First-principles data

crystal & symmetry & system & functional & remark & result \\
\hline
F-terminated α-cristobalite SiO$_{2}$(101) (4.9 F/nm²) & - & N atom (bonded to 2 C and Zr; one of 3 alike) of intact adsorbed Zr(NMe2)4, coverage 0.61 per nm² & r2SCAN on r2SCAN+rVV10 geometries & at best metastable, as a reacted form is lower & initial-state Bader charge of N (no core hole) -1.29 e; Bader charge on core-ionised N, counting the hole's positive charge -1.20 e; Bader electron gain ΔN of the adsorbate in response to core ionization (overestimates the transferred charge) 0.07; range of initial-state N 1s core-level shifts among like atoms (max − min) 0.32 eV \\
bare C54-TiSi2(001) & - & N atom (in C6H18HfN3; bonded to 2 C and Hf, and to Ti of the surface; one of 2 alike) of reacted HfCp(NMe2)3 (split into C6H18HfN3 (on Si and Ti) and C5H5 (on Ti)), coverage 0.64 per nm² & r2SCAN on r2SCAN+rVV10 geometries & the thin slab distorts; the surface is metastable, as it has a lower form; other products may be lower & initial-state Bader charge of N (no core hole) -1.30 e; Bader charge on core-ionised N, counting the hole's positive charge -1.22 e; Bader electron gain ΔN of the adsorbate in response to core ionization (overestimates the transferred charge) 0.63; range of initial-state N 1s core-level shifts among like atoms (max − min) 0.10 eV \\
wurtzite gallium nitride & - & Ca on the Ga site complexed with Be at an interstitial site, charge +1, atom: N with 1 Be at 1.59 Å, 3 Ga at 1.98 Å and 1 Ca at 2.29 Å, 1.6 Å from the defect & r²SCAN & - & ground-state partial charge on nitrogen from Bader analysis -1.89 e; change in N Bader charge relative to the perfect crystal -0.28 e \\
hydroxylated α-Al2O3(0001), with 15.3 bridging OH per nm² & - & N atom (in C7H11NZr; bonded to 2 C and Zr; accepting an H bond from O) of the adsorbed product of the step O-H* + O-Zr(C5H5)(NMe2)2* → (O)2Zr(C5H5)(NMe2)* + HNMe2 (earlier: ZrCp(NMe2)3 binds at O-H and loses NMe2 as HNMe2), coverage 0.73 per nm² & r2SCAN on r2SCAN+rVV10 geometries & the product may have lower forms & initial-state Bader charge of N (no core hole) -1.30 e; Bader charge on core-ionised N, counting the hole's positive charge -1.22 e; Bader electron gain ΔN of the adsorbate in response to core ionization (overestimates the transferred charge) 0.21 \\
2H-aluminum nitride & - & Ti on the Al site complexed with Y on the Al site, charge +1 & r²SCAN & - & q$_{Bader}$(N) for one atom 1.3 Å from the defect center -1.98 e; q$_{Bader}$(N) for one atom 1.9 Å from the defect center -2.16 e; q$_{Bader}$(N) averaged over 2 atoms 2.7 Å from the defect center -2.26 e; q$_{Bader}$(Al) for one atom 2.8 Å from the defect center 2.40 e; q$_{Bader}$(N) averaged over 2 atoms 3.0 Å from the defect center -2.13 e; q$_{Bader}$(N) averaged over 2 atoms 3.3 Å from the defect center -2.40 e \\
AlCTa$_{2}$ & No. 194 & N at an interstitial site, most stable site, N next to 3 Al and 2 Ta & r²SCAN & - & Bader charge on N -2.27 e; N Bader volume 13.2 Å3 \\
Ge(100)-(2×1) with the dangling bond of every dimer atom saturated by one H & - & N atom (in C8H24N4Ta; bonded to 2 C and Ta; N-C 1.45 Å, N-Ta 1.95 Å) of the adsorbed product of the step Ge-H* + Ta(NMe2)5 → Ge-Ta(NMe2)4* + HNMe2, coverage 0.78 per nm² & r2SCAN on r2SCAN+rVV10 geometries & the product may have lower forms; less sure, as electrons probably drifted into a level that the hole pulls down & Bader charge on core-ionised N, counting the hole's positive charge -1.18 e; Bader electron gain ΔN of the adsorbate in response to core ionization (overestimates the transferred charge) 0.21 \\
amorphous HfO$_{2}$ bearing 6.7 OH groups per square nanometer & - & N atom (bonded to H and 2 C, and to Hf of the surface) of intact adsorbed HNEt2, coverage 0.84 per nm² & r2SCAN on r2SCAN+rVV10 geometries & one small patch, and a learned potential made the glass & initial-state Bader charge of N (no core hole) -1.18 e; Bader charge on core-ionised N, counting the hole's positive charge -1.18 e; Bader electron gain ΔN of the adsorbate in response to core ionization (overestimates the transferred charge) 0.14 \\